r²SCAN on r²SCAN+rVV10 geometries gives a surface Ga atom (bonded to 3 As, and to C of the adsorbate; 0.2 Å below the adsorbate-free surface's top heavy atom) beside reacted GaMe3 (split into C2H6Ga (on As) and CH3 (on Ga)) on bare, unpassivated (110) In0.5Ga0.5As (coverage 0.69 per nm²) (remark: the alloy is an ordered stand-in; other products may be lower) an atoms-in-molecules (AIM) charge on Ga in the ground state of 0.90 e and a QTAIM charge of Ga in the presence of the core hole, including the hole's charge of 0.89 e. r²SCAN on r²SCAN+rVV10 geometries gives a surface Ga atom (bonded to 3 O, and to C of the adsorbate; 0.1 Å above the adsorbate-free surface's top heavy atom; one of 2 alike) beside reacted AlEt3 (split into C4H10Al (on Ga and O) and C2H5 (on Ga)) on clean β-Ga2O3(010) surface (coverage 0.73 per nm²) (remark: the surface is metastable, as it has a lower form; other products may be lower) an atoms-in-molecules (AIM) charge on Ga in the ground state of 1.67 e, a QTAIM charge of Ga in the presence of the core hole, including the hole's charge of 2.02 e and a range (max − min) of Ga 2p3/2 shifts over like atoms in the initial-state approximation of 0.10 eV. r2SCAN meta-GGA gives a N dopant on a P site complexed with an O dopant on a P site in GaP (gallium phosphide) (charge +1) a Bader charge of one Ga atom 1.7 Å from the defect center of 0.98 e, a Ga Bader charge averaged over 2 atoms located 2.8 Å from the center of the defect of 1.00 e, a Ga Bader charge averaged over 2 atoms located 2.9 Å from the center of the defect of 0.96 e, a Bader charge of one P atom 3.0 Å from the defect center of -0.81 e, a Bader charge of one P atom 3.1 Å from the defect center of -0.81 e and a Bader charge of one P atom 3.4 Å from the defect center of -0.79 e. r²SCAN on r²SCAN+rVV10 geometries gives a surface Ga atom (bonded to 3 N, and to N of the adsorbate; level with the adsorbate-free surface's top heavy atom; Ga-N 1.91 to 1.96 Å, Ga-adsorbate N 2.03 Å) beside the adsorbed product of the step NH3 → NH2* + H* (NH3 dissociates at a bond to H) on bare, unpassivated (10-10) GaN (coverage 1.01 per nm²) (remark: the product may have lower forms) an atoms-in-molecules (AIM) charge on Ga in the ground state of 1.63 e and a QTAIM charge of Ga in the presence of the core hole, including the hole's charge of 1.92 e. r2SCAN meta-GGA predicts that a Mg dopant on a Ga site complexed with an O dopant on an As site in GaAs (gallium arsenide) (charge 0) has a Ga Bader charge averaged over 2 atoms located 4.1 Å from the center of the defect of 0.66 e, an As Bader charge averaged over 2 atoms located 4.6 Å from the center of the defect of -0.67 e and a Bader charge of one As atom 5.0 Å from the defect center of -0.66 e.